DFT results

* B2NP [I-42d], +1% uniaxial strain along [100]: DFT (PBEsol) lowest optical phonon at the zone centre (negative if imaginary) 388.9 cm⁻¹, mean lattice thermal conductivity at 300 K 204.2 W/(m K), lattice thermal conductivity across the c axis at 300 K 212.0 W/(m K), lattice thermal conductivity along the c axis at 300 K 188.6 W/(m K), mean lattice thermal conductivity at 300 K with a single isotope of each element 219.3 W/(m K)
* BeCdGe2P4 [I-4]: r2SCAN meta-GGA lowest optical phonon at the zone centre (negative if imaginary) 95.57 cm⁻¹
* Co2NiGe2 [R3m, rhombohedral], at 4 GPa: r2SCAN meta-GGA lowest optical phonon at the zone centre (negative if imaginary) 136.8 cm⁻¹
* Zn2Sc6O [Fm-3m, cubic], on the lattice of Mg2Sc6O: HSE06 hybrid DFT lowest optical phonon at the zone centre (negative if imaginary) -60.26 cm⁻¹
* Sc3SnO [Pm-3m]: DFT (PBEsol) lowest optical phonon at the zone centre (negative if imaginary) 151.5 cm⁻¹
* LaYGa2 [P4/mmm, tetragonal]: PET-OMat-S (machine-learned potential) lowest optical phonon at the zone centre (negative if imaginary) 77.29 cm⁻¹
* Rb2AuCuSe2 [C2/m, monoclinic], on the lattice of Cs2AuCuSe2: r2SCAN meta-GGA lowest optical phonon at the zone centre (negative if imaginary) 24.17 cm⁻¹, mean electronic relative permittivity 4.064, long-wavelength refractive index (mean over directions) 2.016
* GeBi4Te7 [P-3m1, trigonal], -2.4% uniaxial strain along [11-20]: r²SCAN+rVV10 lowest optical phonon at the zone centre (negative if imaginary) 10.71 cm⁻¹
* Ca4BiTe2Br [I4/mmm, tetragonal], at 0.5 GPa: HSE06 hybrid DFT lowest optical phonon at the zone centre (negative if imaginary) 50.90 cm⁻¹
* D019 MoIr3, +1.5% biaxial strain in the (0001) plane, other dimensions held: PET-OMat-S (machine-learned potential) lowest optical phonon at the zone centre (negative if imaginary) 83.71 cm⁻¹
* LiRu2Si [Fm-3m], on the lattice of LiCo2Si: r2SCAN meta-GGA lowest optical phonon at the zone centre (negative if imaginary) 274.2 cm⁻¹
* Mg7HgO8 [Cmmm]: PET-OMAD-S (machine-learned potential) lowest optical phonon at the zone centre (negative if imaginary) 79.82 cm⁻¹, mean lattice thermal conductivity at 300 K 4.919 W/(m K), mean lattice thermal conductivity at 300 K with a single isotope of each element 5.010 W/(m K)
* BaLaPd2As2 [P-3m1, trigonal]: PET-OMat-S (machine-learned potential) lowest optical phonon at the zone centre (negative if imaginary) 62.43 cm⁻¹
* half-Heusler ZrRhBi, +2% biaxial strain in the (001) plane: r2SCAN meta-GGA lowest optical phonon at the zone centre (negative if imaginary) 146.4 cm⁻¹
* LaTiRh2Zn [I-4m2, tetragonal]: r2SCAN meta-GGA lowest optical phonon at the zone centre (negative if imaginary) 86.87 cm⁻¹
* In3GaP3Sb [R3m]: r2SCAN meta-GGA lowest optical phonon at the zone centre (negative if imaginary) 40.11 cm⁻¹
* NbNi2 [I4/mmm, tetragonal]: vdW-DF3-opt1 lowest optical phonon at the zone centre (negative if imaginary) 185.0 cm⁻¹
* Sn2Ge3S2Te3 [Cm, monoclinic], +1% uniaxial strain along [100], other dimensions held: HSE06 hybrid DFT lowest optical phonon at the zone centre (negative if imaginary) 35.47 cm⁻¹
* HfO2 [P42/nmc], -2.4% biaxial strain in the (100) plane: r2SCAN meta-GGA (remark: doubtful: two programs disagree under PBEsol) lowest optical phonon at the zone centre (negative if imaginary) -54.67 cm⁻¹
* InAl3Sb2As2 [Amm2, orthorhombic]: DFT (PBEsol) lowest optical phonon at the zone centre (negative if imaginary) 35.76 cm⁻¹
* In2S3 [C2/m, monoclinic], +1% biaxial strain in the (001) plane: r2SCAN meta-GGA lowest optical phonon at the zone centre (negative if imaginary) 35.77 cm⁻¹, mean electronic relative permittivity 7.061, long-wavelength refractive index (mean over directions) 2.657 [experiment: In2S3 (γ, P-3m1): refractive index 3.06 (300 K, As-doped); unstrained In2S3 (I41/amd): electronic permittivity 6.5]
* LaYPtPd [F-43m]: DFT (PBEsol) lowest optical phonon at the zone centre (negative if imaginary) 42.20 cm⁻¹
* PtNiGe2Si2 [R-3m, rhombohedral], +2.4% uniaxial strain along [0001]: DFT (PBEsol) lowest optical phonon at the zone centre (negative if imaginary) 56.89 cm⁻¹
* Cu2ZnSnSeTe3 [Cm, monoclinic], +3% biaxial strain in the (001) plane: DFT (PBEsol) lowest optical phonon at the zone centre (negative if imaginary) 50.54 cm⁻¹
* GePTe3 [R-3, rhombohedral], +3% biaxial strain in the (0001) plane, other dimensions held: DFT-LDA lowest optical phonon at the zone centre (negative if imaginary) 51.87 cm⁻¹
* InAl5AsSb5 [P3m1, trigonal], at 3 GPa: PET-OMat-S+D3(BJ) (machine-learned potential) lowest optical phonon at the zone centre (negative if imaginary) 27.57 cm⁻¹
* InAlPAs [Pmm2, orthorhombic], -0.75% uniaxial strain along [001]: DFT (PBEsol) lowest optical phonon at the zone centre (negative if imaginary) 45.49 cm⁻¹
* Sr2CaPbS4 [P2/m, monoclinic]: DFT (PBEsol) lowest optical phonon at the zone centre (negative if imaginary) 59.98 cm⁻¹, mean electronic relative permittivity 6.127, long-wavelength refractive index (mean over directions) 2.475
* Al2BP3 [P3m1, trigonal], +3% uniaxial strain along [0001]: DFT (PBEsol) lowest optical phonon at the zone centre (negative if imaginary) 94.09 cm⁻¹, mean lattice thermal conductivity at 300 K 31.94 W/(m K), lattice thermal conductivity across the c axis at 300 K 32.16 W/(m K), lattice thermal conductivity along the c axis at 300 K 31.50 W/(m K), mean lattice thermal conductivity at 300 K with a single isotope of each element 32.08 W/(m K)
* Ti3Au [P4/mmm, tetragonal], +2% biaxial strain in the (001) plane, other dimensions held: DFT (PBEsol) lowest optical phonon at the zone centre (negative if imaginary) 97.66 cm⁻¹
* Y2PdGe [Amm2, orthorhombic]: MACE-MPA-0 (machine-learned potential) lowest optical phonon at the zone centre (negative if imaginary) 93.18 cm⁻¹
* Ti3In [I4/mmm], +1% uniaxial strain along [001]: r2SCAN meta-GGA lowest optical phonon at the zone centre (negative if imaginary) 131.6 cm⁻¹